Simulation summary

When the (001) surface of Co2AlBi [P21] (15.0 Å film) is calculated with PBE, the electronic DOS in a window of about ±0.2 eV centered on the Fermi energy is 1.450 states/eV per atom.
When a (111)-oriented film of LaAc3 (~9 Å thick) is calculated with PBEsol, the electronic DOS in a window of about ±0.2 eV centered on the Fermi energy is 1.921 states/eV per atom.
We ran r2SCAN on IrNiGeSi [No. 25] and found that its electronic DOS in a window of about ±0.2 eV centered on the Fermi energy is 0.280 states/eV per atom and its ⟨v_F⟩ is 5.707 10⁵ m/s.
When HfCoNiSi2 [No. 129] is calculated with LDA, the electronic DOS in a window of about ±0.2 eV centered on the Fermi energy is 0.524 states/eV per atom.
We ran LDA on the (11-20) surface of TaWN2 [No. 156] (7.5 Å slab) and found that its electronic DOS in a window of about ±0.2 eV centered on the Fermi energy is 0.474 states/eV per atom.
When a freestanding sheet of VSnS4 [No. 12] (1-layer slab) is calculated with LDA, the electronic DOS in a window of about ±0.2 eV centered on the Fermi energy is 0.477 states/eV per atom, the spin polarization P close to the Fermi level is 43.36 % and the maximum atom-resolved spin moment is 0.632 μB.
We ran LDA on the (001) surface of ScZr2C3 [I4/mmm] (13.8 Å film) and found that its electronic DOS in a window of about ±0.2 eV centered on the Fermi energy is 0.441 states/eV per atom.
We ran WC on the (10-10) surface of hcp Cu (10.9 Å slab) and found that its electronic DOS in a window of about ±0.2 eV centered on the Fermi energy is 0.362 states/eV per atom.
When 1T-Nb2CS2 [No. 164] is calculated with PBE+D3(BJ), the electronic DOS in a window of about ±0.2 eV centered on the Fermi energy is 0.265 states/eV per atom.
When the (001) surface of V4GaS8 [No. 216] (14.4 Å slab) is calculated with LDA, the electronic DOS in a window of about ±0.2 eV centered on the Fermi energy is 0.679 states/eV per atom, the spin polarization P close to the Fermi level is 10.00 % and the maximum atom-resolved spin moment is 0.542 μB.
When the (11-20) surface of Mo2Co2NiSi4 [No. 156] (7.5 Å slab) is calculated with PBEsol, the electronic DOS in a window of about ±0.2 eV centered on the Fermi energy is 0.715 states/eV per atom.
When the (001) surface of orthorhombic NiGe [Pnma] (5.7 Å film) is calculated with PBEsol, the electronic DOS in a window of about ±0.2 eV centered on the Fermi energy is 0.558 states/eV per atom.